DFT results

NiSi [Pnma], randomly placed Mo atoms on Ni sites, 12.0 per 100 lattice sites, or 24% of the Ni sites by DFT (PBEsol) (remark: a cell changed shape, which a film might not allow) -> density 6.30 g/cm³, volume change from the perfect crystal with as many sites (uncertain by 0.5 points or more) 6.6 %
amorphous Ga-Zn oxide (Ga:Zn = 1:2), O atom (bonded to 1 Ga and 3 Zn at 1.84 to 2.08 Å), defect-free, quenched sample 3 by LAK on r2SCAN geometries (remark: such values missed their lab check; a learned potential made the glass) -> quadrupole coupling C_Q of ¹⁷O -3.20 MHz
adsorbed CH2C(CH2)N on Hf/N-terminated HfN(100) by rev-vdW-DF2 (remark: this method missed its lab check) -> formation energy (against CH4(g), NH3(g) and H2(g)) 2.12 eV
gaseous MnCp(C2H4)(CO)2⁻, doublet, in loosely held pieces, anion of: dicarbonyl(cyclopentadienyl)(ethylene)manganese by ωB97M-V//ωB97X-D3(BJ) -> electronic energy of the quartet relative to the doublet 0.31 eV
InGaZnO4 (R3m) with Sc on 11.1% of the Zn sites (1.4×10²¹ cm⁻³), crystal with Ga and Zn in separate layers, periodic array of neutral dopants, at the undoped r2SCAN lattice, no spin-orbit coupling by DFT (r2SCAN) (remark: the same calculation in HSE06 missed its lab check) -> theoretical change in the band gap (undoped host with as many electrons in jellium) -0.002 eV, rise of the absorption edge (undoped host with as many electrons in jellium) 1.355 eV, optical effective mass (undoped host with as many electrons in jellium) 0.465 m_e, unscreened plasma energy (undoped host with as many electrons in jellium) 2.01 eV
clean Mo(110) surface, band of the C-H stretch of CH3 bonded to Mo and Si (the 2nd highest in wavenumber of 3 such; one mode per cell) at the reacting site after the step SiHMe3 → SiMe3* + H*, cell area 1.1 nm² by rev-vdW-DF2 (remark: the product may have lower forms) -> mean length of the stretching bonds 1.135 Å
cubic Y2O3 [Ia-3], Ge on Y's site next to Si on Y's site, charge +2, C1 symmetry, local vibrational mode: the 2nd highest of 4 found about its light atoms by DFT (r2SCAN) (remark: its lab check passed, but had no case like this) -> isotope shift of the harmonic wavenumber (³⁰Si in place of ²⁸Si at the defect's Si) -10.7 cm-1
4H-silicon carbide [No. 186], vanadium substitutional on Si complexed with a Cl substitutional on C, 4H polytype, charge -1, spin 3/2, on the hexagonal site of C and the hexagonal site of Si, about Cs symmetry, nucleus: Si with 4 C at 1.84 to 1.91 Å, 2.78 Å from the atom with the most spin by PBEsol on HSE06 geometries (remark: the isotropic part lacks core polarization) -> isotropic ²⁹Si hyperfine coupling a -12.1 MHz, axial ²⁹Si hyperfine coupling b (A∥ = a + 2b) 0.82 MHz
SiH2I2* scission to SiH2I* + I* on Si-terminated IrSi (011) (axis convention b < a < c) precovered by 8.9 Cl nm⁻², surface cell area 1.57 nm² by harmonic transition-state theory on RPBE//rev-vdW-DF2 (remark: any barrier to entering the layer is left out; DFT didn't follow the whole path) -> log10 of the reaction probability per collision from the gas (300 °C, if the layer doesn't block it) -26.8
ZrSiO4 in non-crystalline form, one triplet O2 molecule, lowest-energy interstitial site of one cell, centre 2.66 Å from the nearest pristine host atom, shortest nonbonded contact O···O 2.78 Å, static configuration by r2SCAN+rVV10 (remark: a learned potential made the glass; bonds of the glass change; the search can miss sites where the gas takes an electron or reacts) -> Bader charge of the molecule -0.03 e, share of the free molecule's spin that stays on it 0.98, bond length in the molecule 1.224 Å, largest displacement of an atom of the glass 0.71 Å, strain energy of the glass 0.14 eV, strain energy that stays once the gas is removed 0.05 eV
BH2OC(CH3)(CHC(CH3)(O))(ads) on Ir(100) by rev-vdW-DF2 (remark: this method missed its lab check; a bond is so stretched that an adsorbate may be little more than its pieces; a lower, chelated state may have been missed; some starts fell apart, so it may be short-lived) -> adsorption energy (negative if bound) -2.33 eV, formation energy (against BH3(g), H2O(g), CH4(g) and H2(g)) 1.23 eV
polar orthorhombic (Pca21) Hf0.5Zr0.5O2 with Gd on 6.25% of the cation sites and compensating vacancies on 1.56% of the O sites, clamped to the polar phase's (001) plane at +2% biaxial strain, in its own lowest orientation, one quasi-random Hf15Zr15Gd2O63 cell by r2SCAN+rVV10 (remark: not checked against measurements) -> shortest edge of the pseudocubic cell 5.000 Å, middle edge of the pseudocubic cell 5.159 Å, longest edge of the pseudocubic cell 5.374 Å